* MgZnVO4 (space group P4122): r2SCAN+U volumetric mass density 4.66 g cm⁻³
* MgMnWBr7 (space group P2/c, No. 13): r2SCAN+U+rVV10 volumetric mass density 4.25 g cm⁻³, energy relative to competing phases 28 meV atom⁻¹
* Li2Pd2O3 (space group P-1): r2SCAN meta-GGA volumetric mass density 5.80 g cm⁻³, cohesive energy (E_coh) 4.00 eV/atom
* Lu2MgSe4 (space group I-4m2, No. 119): r2SCAN+rVV10 volumetric mass density 6.73 g cm⁻³, cohesive energy (E_coh) 4.94 eV/atom